Computed values

Pb2CGe (space group R3m) by DFT-PBEsol → volume 24.8 Å³ per atom
cubic ordered Sn0.5Ge0.5 (space group F-43m, No. 216), neutral Sn-on-Ge antisite defect, Sn-rich environment, 32 atoms per supercell by LAK (remark: doubtful: it includes the strain energy of another functional's geometry) → formation energy 0.27 eV